Calculated properties

r2SCAN+rVV10 gives Hf₀.₅Zr₀.₅O₂:Yb (Pca2₁, 18.8% cation-site substitution, 4.69% of O sites vacant for charge balance) (stress-free, one quasi-random Hf13Zr13Yb6O61 cell, single domain, axis 1 the long one and 3 along the polarization as counted from fluorite) (remark: not checked against measurements; the polar phase is strongly distorted) a C44 of 71 GPa, a C55 of 62 GPa and a C66 of 88 GPa.
r²SCAN predicts that Al on Ta's site in amorphous Ta50C25N25 (mean over sites) (remark: a learned potential made the glass) has a QTAIM charge of Al of 2.14 e, a Bader volume of Al of 5.6 Å^3, an Al magnetic moment of 0.0 Bohr magnetons and a distance between Al and the closest atom of 1.95 Å.
RPBE on rescaled r2SCAN geometries gives one carbon atom introduced into the amorphous TiSi structure (in one cell, at the most stable site, with nearby atoms Si 1.88, Ti 2.04, Ti 2.12, Ti 2.14, Ti 2.20, Ti 2.35 Å away, without zero-point energy) (remark: not checked against measurements; a learned potential made the glass) a solution energy at the most stable site (per atom, from diamond) of -0.52 eV.
transition-state theory on r2SCAN+rVV10 predicts that one H2O molecule in amorphous Si₄₀C₄₄H₆₀ (SiC:H, [H] = 42 at.%) (at one cell's bottleneck, in a ring of 9 Si and 9 C atoms, centred 1.53 Å from the nearest atom of the undisturbed glass, closest contact H to H 1.79 Å) (remark: not checked against measurements; the glass is a bond-switching model; may hold only below about 10^5 Pa; uncertain by an order of magnitude or more; a real film may be far more permeable) has a log₁₀ gas permeability in mol·m/(m²·s·Pa), that cell, dilute limit, 25 °C of -33.1.